DFT results

[ωB97X-D3(BJ)] the gas-phase abstraction Ti(N(CH3)2)2Cl2 + O → Ti(CH3NCH2)(N(CH3)2)Cl2 + OH: reaction entropy at 298 K and 1 bar = 31.4 J/(mol K), zero-point contribution to the reaction enthalpy = -9.1 kJ/mol
[PBEsol ΔSCF on r2SCAN+rVV10 geometries] clean (010)-oriented NiSi surface (Pnma convention, b shorter than a and c), C atom (in CH3; bonded to 3 H, and to Si of the surface) of reacted Pt(MeCp)Me3 (split into C2H6Pt (on Ni and Si), C6H7 (on Ni and Si) and CH3 (on Si)), coverage 0.89 per nm² (remark: not checked against measurements; the thin slab distorts; the surface is metastable, as it has a lower form; other products may be lower): core-level C 1s binding-energy shift (relative to C bonded to 3 H and Pt in gaseous Pt(MeCp)Me3, after adding the adsorbate-free surface's work function) = -0.99 eV
[rev-vdW-DF2] bare AlN(10-10), ordered monolayer of the sulfonic acid C6H6O3S (R-SO3H → RSO3* + H*, R = phenyl, H* on a surface anion) (remark: this kind of calculation missed its lab check): packing density with the lowest energy per molecule (out of 2.59, 3.24 and 4.32) = 3.24 molecules/nm²
[r²SCAN] ZrO2 in the tetragonal P42/nmc structure with S substituted on 1.56% of the anion sites, stress-free, Zr32O63S cell (remark: not checked against measurements; the tetragonal cell has distorted in this method): shortest edge of the pseudocubic cell = 5.125 Å, middle edge of the pseudocubic cell = 5.128 Å, longest edge of the pseudocubic cell = 5.277 Å
[rev-vdW-DF2] SiH3 on Si-terminated Mo3Si(110) with 3.7 preadsorbed PF3 per nm², 1.35 nm² cell (remark: this method missed its lab check on clean surfaces): formation energy (against SiH4(g) and H2(g)) = -0.69 eV, change in adsorption energy from the clean surface (positive if weaker) = 0.48 eV
[r2SCAN molecular dynamics] uncovered MgO(100) substrate, one impact of a neutral 25 eV Ar atom, incident along the normal, aimed at a point 0.1 Å from the highest Mg atom, on a line that passes 0.10 Å from Mg at the top and 0.09 Å from O 2.1 Å below the top, slab at 0 K (remark: the total energy wasn't well conserved; one trajectory, not a mean): greatest recoil energy of any of the slab's Mg atoms = 13.00 eV, greatest recoil energy of any of the slab's O atoms = 10.62 eV
[harmonic transition-state theory on RPBE//rev-vdW-DF2] BH2OC(CF3)(CHC(CF3)(O))(ads) → BHOC(CF3)(CHC(CF3)(O))(ads) + H(ads) on Ir(111) (remark: a bond is so stretched that an adsorbate may be little more than its pieces; a lower, chelated state may have been missed; the path may not begin at the reactant's pose; no saddle was found on the path): log10 of the forward rate constant in s⁻¹ (200 °C) = 12.9, log10 of the forward rate constant in s⁻¹ (300 °C) = 13.0, log10 of the forward rate constant in s⁻¹ (400 °C) = 13.1
[r2SCAN+rVV10] organosilicate glass (SiCOH) with one methyl group to each Si (modelled as Si22C22O33H66), reaction Si-CH3 + HBr → Si-Br + CH4 of one molecule with one Si-CH3 bond, lowest found in a search over such bonds (remark: barely checked against measurements; the glass is a bond-switching model; probably about 0.2 eV too low, to judge by coupled cluster on molecules): transition-state energy (relative to the free gas and the empty glass) = 0.98 eV
[r²SCAN] ordered Ga0.875Al0.125As (#216), manganese-on-aluminum substitution, an ordered alloy: unpaired electrons (charge 0) = 4, unpaired electrons (charge -1) = 5, local moment on the Mn atom (charge 0, in its PAW sphere) = 4.03 μB, local moment on the Mn atom (charge -1, in its PAW sphere) = 4.21 μB
[TASK] near-interface V_Ge for HfO2/SiO2 on Si0.75Ge0.25(001) with the in-plane lattice constant of Si, 1.7 Å into the Si0.75Ge0.25 from interface 4, the lower (001) face of Si0.75Ge0.25 against SiO2, at a site bonded to 4 Si (remark: one site in one model; one charge is only metastable; the defect moves or rebonds away from this site; includes a wider rearrangement of the stack; the same calculation in HSE06 missed its lab check): transition level above valence band of Si0.75Ge0.25 (+1/0) = -1.42 eV, transition level above valence band of Si0.75Ge0.25 (0/-2) = 1.08 eV, transition level above valence band of Si0.75Ge0.25 (-1/-2) = 0.91 eV
[HSE06 on r2SCAN geometries] amorphous In-Ga-Zn oxide (In:Ga:Zn = 1:4:1), In atom (bonded to 6 O; to 5 O without the defect; 2.82 Å from the defect) at interstitial H (charge -1; as a hydroxyl; nearest metals Ga at 2.4 Å, Zn at 2.4 Å, Ga at 2.5 Å, Ga at 2.5 Å and In at 2.8 Å) (remark: such values missed their lab check, which had only other elements; a learned potential made the glass; metals trap two of the electrons, and in HSE06 such forms are almost never as stable as charge +1): quadrupole coupling C_Q of ¹¹⁵In = -140 MHz
[r²SCAN] Nb1 Si2 (#180), isolated 1.1 nm thick (0001) slab, 5 atomic layers: density of states at the Fermi level = 0.892 states/(eV atom)
[r2SCAN on HSE06 geometries] monoclinic HfO2, zirconium-on-hafnium substitution next to a tantalum-on-hafnium substitution, charge -1, spin 1, about C1 symmetry, nucleus: O with 3 Hf at 2.12 to 2.24 Å and 1 Ta at 2.20 Å, 2.2 Å from the atom with the most spin: quadrupole coupling eQVzz/h of ¹⁷O = -1.08 MHz, net spin on the atom (in its Voronoi cell) = 0.069 electrons
[r2SCAN on PBEsol geometries] N1 Zr1 (#225), random substitution of zirconium by tantalum, 2.9 per 100 lattice sites, or 6% of the Zr sites: density of states at the Fermi level = 0.29 states/(eV atom)
[PBE0-D3(BJ)//ωB97X-D3(BJ)] gaseous MnCp(CO)(CNMe)⁺, sextet, cation of: carbonyl(cyclopentadienyl)(methyl isocyanide)manganese (remark: a ground state's spin is unsure): electronic energy of the quartet relative to the sextet = -0.07 eV
[HSE06] cristobalite-like GeSe2 (I-42d), interstitial Ni: distance from the Ni atom to its nearest neighbour, Se (charge +2) = 2.44 Å, distance from the Ni atom to its nearest neighbour, Se (charge +1) = 2.43 Å, distance from the Ni atom to its nearest neighbour, Se (charge -1) = 2.31 Å